Computed values

2H-aluminum nitride, O–Zn defect pair (O_N–Zn_Al), charge +1, spin 1/2, about Cs symmetry, nucleus: Al with 4 N at 1.87 to 1.91 Å, 1.91 Å from the atom with the most spin, mean of 2 alike
functional: HSE06
remark: the isotropic part lacks core polarization
²⁷Al isotropic hyperfine coupling constant: -22.0 MHz
²⁷Al anisotropic hyperfine constant b (A∥ = a + 2b): 0.83 MHz

alpha-alumina, La–Zr defect pair (La_Al–Zr_Al), charge -1, spin 1, about C1 symmetry, nucleus: Al with 6 O at 1.73 to 2.03 Å, 3.32 Å from the atom with the most spin
functional: HSE06
remark: the isotropic part lacks core polarization
²⁷Al isotropic hyperfine coupling constant: 14.3 MHz
²⁷Al anisotropic hyperfine constant b (A∥ = a + 2b): 0.77 MHz